Simulation summary

W on Ga's site with added F near the interface of amorphous SiO2 on amorphous InGaZnO4 (model 2), 6.8 Å into the amorphous InGaZnO4 from interface 1 by r2SCAN (remark: one site in one model; shallow levels aren't counted; includes a wider rearrangement of the stack) => stable charge across the gap of amorphous InGaZnO4 2 e